Task: estimate the DFT-HSE06 result for the (Zr_{Al}–Zn_{Al}) defect complex in sapphire (Al2O3) (charge -1, spin 1/2, about C1 symmetry, nucleus: Al with 6 O at 1.78 to 2.01 Å, 3.64 Å from the atom with the most spin).
Answer: ²⁷Al quadrupolar coupling constant -6.87 MHz, EFG asymmetry (V_xx − V_yy)/V_zz 0.35, spin density integrated over the atom's Voronoi cell 0.004 electrons, local s-channel spin population (PAW-sphere projection) 0.003 electrons, N_p↑ − N_p↓ in the atom's PAW sphere 0.002 electrons and d contribution to the site's PAW-sphere spin magnetisation 0.001 electrons

Q: What does DD-PBE0 on HSE06 geometries give for the (Zr_{Al}–S_{N}) defect complex in wurtzite AlN (charge +1, spin 1/2, about Cs symmetry, nucleus: Al with 3 N at 1.85 to 1.86 Å and 1 S at 2.20 Å, 3.75 Å from the atom with the most spin, mean of 2 alike)?
A: The ²⁷Al quadrupolar coupling constant is 12.6 MHz and the spin density integrated over the atom's Voronoi cell is 0.006 electrons.